Computed values

crystal & symmetry & method & ε$_{1}$ at 633 nm & imaginary part of the dielectric function at 633 nm \\
\hline
CaNi4Ga6 & P-6m2 & r²SCAN & -10 & 19 \\
Zr$_{8}$Sn$_{2}$Sb & #12 & r²SCAN & -0.88 & 23 \\